{"compound": "CrCu3Pt4", "space_group": "#12", "system": "gold dopant on a copper site (next to 4 Cr and 8 Pt), 1-in-12 replacement", "method": "HSE12s", "density of states within about 0.4 eV of the Fermi level [states/eV per atom]": 0.324, "net spin moment of the cell [μB]": 14.45, "largest spin moment on one atom [μB]": 3.433}
{"compound": "W3Mo", "space_group": "P4/mmm", "system": "neutral Mo-on-W antisite (next to 4 Mo and 4 W), 32-atom cell", "method": "optB88-vdW", "density of states within about 0.4 eV of the Fermi level [states/eV per atom]": 0.550}
{"compound": "CoFe3V4", "space_group": "#123", "system": "neutral vanadium antisite on the cobalt site, 32 atoms/cell", "method": "r2SCAN", "remark": "doubtful", "density of states within about 0.4 eV of the Fermi level [states/eV per atom]": 0.901, "spin polarisation near the Fermi level [%]": 31.78, "net spin moment of the cell [μB]": 14.66, "largest spin moment on one atom [μB]": 2.364}
{"compound": "AgAl", "space_group": "#227", "method": "r2SCAN", "density of states within about 0.4 eV of the Fermi level [states/eV per atom]": 0.329}
{"compound": "InTa3", "space_group": "#223", "system": "neutral vacant tantalum site, 32 atoms/cell", "method": "r2SCAN", "density of states within about 0.4 eV of the Fermi level [states/eV per atom]": 1.043}
{"compound": "CoSn2Zr6", "space_group": "#189", "system": "neutral zirconium antisite on the tin site, 27 atoms/cell", "method": "LDA", "density of states within about 0.4 eV of the Fermi level [states/eV per atom]": 1.052}
{"compound": "Pt2Se3Te3Ti", "space_group": "#156", "system": "bismuth dopant on a tellurium site (site 3 of 3), 1-in-12 replacement", "method": "r2SCAN+D3(BJ)", "remark": "doubtful: the cells may be in different spin or electronic states, so their differences needn't come from the stated change", "density of states within about 0.4 eV of the Fermi level [states/eV per atom]": 0.388, "spin polarisation near the Fermi level [%]": 29.79, "net spin moment of the cell [μB]": 1.322, "largest spin moment on one atom [μB]": 0.512}
{"compound": "Ni2Se4Zn", "space_group": "#141", "method": "HSE12", "density of states within about 0.4 eV of the Fermi level [states/eV per atom]": 0.444}
{"compound": "KTlAu2Te2", "space_group": "P-3m1", "system": "neutral K interstitial, 24-atom cell", "method": "optB88-vdW", "density of states within about 0.4 eV of the Fermi level [states/eV per atom]": 0.169}
{"compound": "Ba6O2PbSc", "space_group": "#225", "method": "LDA", "remark": "doubtful: the average over energy may be far from the value at the Fermi level itself, and can even change the other way", "density of states within about 0.4 eV of the Fermi level [states/eV per atom]": 1.044}
{"compound": "FePt3", "space_group": "#123", "system": "tin dopant on an iron site, 1-in-8 replacement", "method": "PBEsol", "density of states within about 0.4 eV of the Fermi level [states/eV per atom]": 0.885, "spin polarisation near the Fermi level [%]": -3.82, "net spin moment of the cell [μB]": 4.683, "largest spin moment on one atom [μB]": 3.327}
{"compound": "AlGe3Rh4Y2", "space_group": "#115", "method": "BEEF-vdW", "density of states within about 0.4 eV of the Fermi level [states/eV per atom]": 0.602}
{"compound": "MoS3SeV", "space_group": "#1", "system": "niobium dopant on a molybdenum site (next to 4 S and 2 Se), 1-in-4 replacement", "method": "TASK", "density of states within about 0.4 eV of the Fermi level [states/eV per atom]": 0.293, "spin polarisation near the Fermi level [%]": -44.33, "net spin moment of the cell [μB]": 4.199, "largest spin moment on one atom [μB]": 1.259}
{"compound": "C3HfN2Y4", "space_group": "#8", "method": "TPSS", "density of states within about 0.4 eV of the Fermi level [states/eV per atom]": 0.485}
{"compound": "AlNbZn2", "space_group": "#123", "method": "vdW-DF-cx", "density of states within about 0.4 eV of the Fermi level [states/eV per atom]": 0.247}
{"compound": "Ir4Mg8Sr", "space_group": "#139", "method": "SCAN+rVV10", "density of states within about 0.4 eV of the Fermi level [states/eV per atom]": 0.655}